{"formula": "W₃PoTe₁₂O₄₈", "sg": "P1", "xc": "r2SCANh", "theoretical band gap with SOC [eV]": 2.72, "theoretical density [g/cm3]": 6.78, "energy above the lowest-energy combination of other phases [meV per atom]": 36}
{"formula": "RhSn₁₂Ge₃O₃₁Cl", "sg": "Fmm2", "xc": "HSE", "theoretical band gap with SOC [eV]": 1.78, "theoretical density [g/cm3]": 6.76, "energy above the lowest-energy combination of other phases [meV per atom]": 85}
{"formula": "Li₁₁CuZr₄Nb₄Te₈O₄₈", "sg": "P1", "xc": "r2SCANh", "theoretical band gap with SOC [eV]": 1.64}
{"formula": "Ca7Pb2Ge7F48", "sg": "R3", "xc": "HSE", "theoretical band gap with SOC [eV]": 5.03}
{"formula": "Pr8BiV4O20(AsO4)3", "sg": "I-42m", "xc": "HSE", "remark": "4f levels left out", "theoretical band gap with SOC [eV]": 3.77}
{"formula": "CsAlSb4", "sg": "Pnma", "xc": "HSE", "theoretical band gap with SOC [eV]": 0.79, "energy above the lowest-energy combination of other phases [meV per atom]": -27}
{"formula": "Cu₂Ga₂W₃MoO₁₆", "sg": "Pc", "xc": "HSE", "theoretical band gap with SOC [eV]": 1.78, "theoretical density [g/cm3]": 7.44, "energy above the lowest-energy combination of other phases [meV per atom]": 56}
{"formula": "Ge₂P₂Se₆", "sg": "R-3", "xc": "HSE06+D3", "theoretical band gap with SOC [eV]": 1.51, "energy above the lowest-energy combination of other phases [meV per atom]": 47}
{"formula": "Mg5Zn21Ga2Se28", "sg": "Cm", "xc": "r2SCANh", "theoretical band gap with SOC [eV]": 1.65, "theoretical density [g/cm3]": 4.86, "energy above the lowest-energy combination of other phases [meV per atom]": 49}
{"formula": "NaLi6Pb8Cl24", "sg": "C2", "xc": "HSEsol", "theoretical band gap with SOC [eV]": 1.45, "energy above the lowest-energy combination of other phases [meV per atom]": 66}
{"formula": "TlCuMg23Cd7S32", "sg": "Cm", "xc": "r2SCANh", "theoretical band gap with SOC [eV]": 1.68, "theoretical density [g/cm3]": 2.96, "energy above the lowest-energy combination of other phases [meV per atom]": 33}
{"formula": "Li18Cd11Sn9SbHS39", "sg": "P1", "xc": "HSE", "theoretical band gap with SOC [eV]": 2.76}